First-principles data

Electrons in C6H3KN2O4 (Cc) was studied in HSE06 + SOC, where its thermoelectric power (TEP) at 300 K with doping of 1e+18 per cubic centimetre equals -621 μV/K, its thermoelectric power (TEP) at 300 K with doping of 1e+19 per cubic centimetre equals -424 μV/K, its thermoelectric power (TEP) at 300 K with doping of 1e+20 per cubic centimetre equals -232 μV/K and its thermoelectric power (TEP) at 300 K with doping of 1e+21 per cubic centimetre equals -77 μV/K. BaMoO₃ (C222₁, orthorhombic) was studied in r2SCAN+U, where its hull distance equals 73 meV atom⁻¹ and its crystal density equals 6.48 g/cm^3. In experiments on BaMoO3 (perovskite type, Pm-3m), the density is 7.079 g/cm³ (X-ray cell volume).